Compound	Case	Functional	Remark	Standard deviation of per-atom Zn 1s binding-energy shifts in the initial-state approximation [eV]	Most negative initial-state Zn 1s XPS chemical shift from the mean binding energy [eV]	Maximum ΔEB(Zn 1s) (initial-state, relative to the atoms' mean) [eV]
amorphous Ga-Zn mixed oxide with a molar Ga-to-Zn ratio of 5:1	12 Zn atoms, pristine, quenched model 3	r2SCAN meta-GGA	not checked against measurements; a learned potential made the glass	0.21	-0.40	0.49
amorphous In-Ga-Zn oxide (In:Ga:Zn = 3:2:1)	12 Zn atoms, defect-free, quenched sample 5	r2SCAN meta-GGA	not checked against measurements; a learned potential made the glass	0.16	-0.25	0.25
amorphous In-Ga-Zn-O (In:Ga:Zn = 2:1:1)	18 Zn atoms, pristine, quenched model 8	r2SCAN meta-GGA	not checked against measurements; a learned potential made the glass	0.32	-0.62	0.56
amorphous Ga-Zn mixed oxide with a molar Ga-to-Zn ratio of 1:1	36 Zn atoms, pristine, quenched model 4	r2SCAN meta-GGA	not checked against measurements; a learned potential made the glass	0.34	-0.63	1.06